Computed values

When the neutral calcium vacancy in CdCaO2 [No. 115] (pure-element reservoirs, 32-atom supercell) is calculated with revTPSS (remark: doubtful: it includes the strain energy of another functional's geometry), the E_f is 8.90 eV.